Q: What does WC give for NiCaN (#123)?
A: The electronic DOS in a window of about ±0.2 eV centered on the Fermi energy is 0.488 states/eV per atom and the ⟨v<sub>F</sub>⟩ is 4.663 10⁵ m/s.